bimolecular gas-phase insertion step SiF₂ + YCl₃ → Y(SiClF₂)Cl₂ by transition-state theory with Eckart tunneling on CCSD(T)//ωB97X-D3(BJ) (remark: the same calculation in ωB97M-V missed its lab check on rates; overstated, as the saddle lies below the reactants; may be far slower at low pressure; its basis overbinds saddles with such heavy atoms, so the barrier is probably too low) => decadic logarithm of the reaction rate constant in cm³ per molecule per second at 100 °C in the high-pressure limit -12.4, decadic logarithm of the reaction rate constant in cm³ per molecule per second at 200 °C in the high-pressure limit -12.8, decadic logarithm of the reaction rate constant in cm³ per molecule per second at 300 °C in the high-pressure limit -13.1, decadic logarithm of the reaction rate constant in cm³ per molecule per second at 400 °C in the high-pressure limit -13.2
HfO₂/SiO₂ gate stack on Si₀.₇₅Ge₀.₂₅(001) biaxially strained to Si, Si atom (bonded to 2 O at 1.64 to 1.67 Å and 2 Si at 2.34 to 2.39 Å; bonded to the added O; 0.4 Å into the Si0.75Ge0.25 from the Si0.75Ge0.25/SiO2 interface at the channel's upper face) at an O vacancy with added H and OH (charge 0; 0.2 Å into the amorphous SiO2 from the Si0.75Ge0.25/SiO2 interface at the channel's upper face) in a stack by HSE06 ΔSCF (remark: atoms' shifts narrowly missed their lab check; one small model of the interface; the alloy is an ordered stand-in; the frozen core made Si's shifts 12% too large in test molecules) => Si 2p core-level shift (CLS) referenced to the same atom in the defect-free cell 0.10 eV
slab model of the monoclinic Hf₀.₅Zr₀.₅O₂ (110) surface (P21/c, free-standing, 8 cation layers), Hf planes alternating with Zr planes, each surface with 3 excess O bound as peroxo species per 38 Å² cell by PBEsol on r2SCAN+rVV10 geometries (remark: not checked against measurements) => γ_surf (mean of both faces, relative to the crystal and free O2 at 0 K) 1.95 J/m², energy with respect to the bulk monoclinic (P21/c) phase and isolated O₂ at 0 K 581.8 meV per cation, energy of the uncleaved crystal above the bulk monoclinic phase (space group P21/c) 0.1 meV per cation, energy change on O₂ uptake by the bare film to form peroxide, per oxygen atom added (negative if favored) 0.398 eV, abs(E_vac(top face) − E_vac(bottom face)) 0.46 eV
vacant O site near the interface of amorphous Al₂O₃ on bixbyite-phase In₂O₃(001), 0.0 Å into the a-Al₂O₃ from interface 2 by TASK (remark: one site in one model; the defect moves or rebonds away from this site; includes a wider rearrangement of the stack; a lower structure may be missing; the same calculation in HSE06 missed its lab check) => ε(+2/0) − E_VBM of bixbyite In₂O₃ 2.04 eV
gas-phase addition Mo((CH3)3CN)2(N(CH3)2)2 + BH3 → MoH(BH2NC(CH3)3)((CH3)3CN)(N(CH3)2)2 by PBE0-D3(BJ)//ωB97X-D3(BJ) (remark: not checked against measurements) => enthalpy change at 298 K from the separated reactants to the singlet activated complex of step 2 of 2 -81.3 kJ/mol
Ge(111) surface with each topmost Ge atom bonded to one H atom, etch step Br2(g) → Br (on a further Ge) + Br (on a further Ge), with the surface's Ge-Ge and Ge-Ge parted, and Ge-H formed (the first reaction of Br2 near the Ge-Ge back bond of (*Ge)GeBr3), 1.25 nm² surface cell by HSE06-D3(BJ)//r2SCAN+rVV10 (remark: r2SCAN+rVV10 missed its lab check on barriers; a lower path may exist; another bond may react more easily) => E_a (from the adsorbed state) 0.95 eV, ΔE‡ measured from the separated reactants 0.47 eV, ΔE‡_rev 0.75 eV, overall energy barrier (largest rise from any state to a later one) 0.95 eV
second transition state in the aqueous cleavage of the Si-O bond of Si(CH3)(OH)2-OSi(OH)3 (a cluster model of a low-k organosilicate) by water (helped by NH3), 3 further explicit waters, etchant at 1 mol/L, associative path; at this point: Si-O breaks by ωB97M-V/SMD//B3LYP-D4 => Wiberg bond order (WBO) of the silicon–oxygen bond to the leaving group 0.21, q_IAO(central Si) 1.80 e, leaving-oxygen IAO charge -1.05 e
α-cristobalite SiO2(101) with 4.9 single silanols per nm², band of the In-O stretch of OH bonded to In (one mode per cell) at the reacting site after the step In-O-H* + HfCl4 → In-O-HfCl3* + HCl (earlier: InMe3 binds at O-H and loses Me as CH4, then H2O replaces the grafted group's Me with OH, releasing CH4 (twice)), 1.6 nm² cell by DFT-PBEsol (remark: another conformer than in r2SCAN+rVV10; the product may have lower forms) => mean length of the bonds involved in the stretch 2.004 Å